Calculated properties

LC-ωPBE-D3(BJ)/SMD//B3LYP-D4 run on aqueous Si(OH)3-OSi(OH)2F + F⁻ reaction (Si–O cleavage, SiO2 cluster model), 3 additional explicit water molecules, 1 M etchant, associative mechanism (remark: this method missed its lab check) finished: relative Gibbs energy of the pre-reactive complex (25 °C, separated reactants as zero) = -0.8 kJ/mol, ΔG of TS1 for Si-F bond formation at 25 °C with respect to the separate reactants = 38.5 kJ/mol, G(adduct intermediate) − G(separated reactants) at 25 °C = 14.4 kJ/mol, ΔG‡(TS2) with respect to the separated reactants for Si–O bond scission at 25 °C = 52.4 kJ/mol, ΔG of the product complex vs. separated reactants (25 °C) = 30.0 kJ/mol
ωB97M-V/C-PCM//B3LYP-D4 run on Si–O bond scission by the HF2⁻ ion in water for the SiH(OSiH3)2–OSiH3 cluster model of hydrogen silsesquioxane (HSQ), 3 additional explicit water molecules, 1 M etchant, associative mechanism (remark: this method missed its lab check) finished: relative Gibbs energy of the pre-reactive complex (25 °C, separated reactants as zero) = 43.9 kJ/mol, relative free energy ΔG of the adduct IM1 at 25 °C (separated reactants taken as zero) = 43.1 kJ/mol, ΔG(separated reactants → TS2) at 25 °C with 2 H transfers in TS2 = 60.2 kJ/mol, Gibbs free energy of the second intermediate (adduct) relative to the separated reactants at 25 °C = 45.3 kJ/mol, G_rel of the 3rd intermediate (adduct, T = 25 °C, zero at isolated reactants) = 49.2 kJ/mol, Gibbs free energy of TS3 (Si-O bond cleavage) relative to the separated reactants at 25 °C = 52.2 kJ/mol
DLPNO-CCSD(T)/CBS//B3LYP-D4 plus ωB97M-V/SMD solvation run on the aqueous cleavage of the Si-O bond of Si(OSiH3)F2-OSiH3 (a cluster model of SiO2) by water, no further explicit waters, etchant at 1 mol/L, direct path with no adduct (remark: this method missed its lab check) finished: relative Gibbs energy of the pre-reactive complex (25 °C, separated reactants as zero) = 15.7 kJ/mol, ΔGTS (relative to separated reactants, Si-O formation, Si-O cleavage, H transfer, T = 25 °C) = 138.8 kJ/mol, ΔG of the product complex vs. separated reactants (25 °C) = 31.4 kJ/mol
ωB97M-V/C-PCM//B3LYP-D4 run on aqueous-phase Si–N bond breaking by H3PO4 in silicon nitride modeled by the Si(OH)3-NHSiH3 cluster, 1 extra explicit H2O, 1 M etchant, associative mechanism (remark: this method missed its lab check) finished: relative Gibbs energy of the pre-reactive complex (25 °C, separated reactants as zero) = 21.3 kJ/mol, ΔG of TS1 for Si-O bond formation at 25 °C with respect to the separate reactants = 38.2 kJ/mol, G(adduct intermediate) − G(separated reactants) at 25 °C = -7.4 kJ/mol, ΔG‡(TS2) with respect to the separated reactants for Si–N bond scission at 25 °C = 11.7 kJ/mol, ΔG of the product complex vs. separated reactants (25 °C) = -34.5 kJ/mol